Computed values

We ran rev-vdW-DF2 on rutile iron(II) fluoride and found that its calculated smallest direct gap is 0.33 eV.